Simulation summary

Within DFT-r2SCAN, substitutional Ti on Ru sites at the Σ3 (111)[1-10] STGB in CsCl-structured RuAl (6.49 solutes per nm² of boundary) is found to have a shortest titanium-ruthenium distance of 2.23 angstrom, a shortest titanium-aluminum distance of 2.70 angstrom, a Q_Bader of solute Ti of 1.20 e and a grain boundary expansion relative to the clean boundary, measured along the boundary normal of 0.17 angstrom.
Within DFT-r2SCAN, Ti at the (10-13)[1-210] symmetric tilt boundary in hexagonal close-packed Ru (occupying Ru lattice sites, 1.5 solutes per nm²) is found to have a shortest titanium-ruthenium distance of 2.71 angstrom, a Q_Bader of solute Ti of 1.47 e and a grain boundary expansion relative to the clean boundary, measured along the boundary normal of 0.02 angstrom.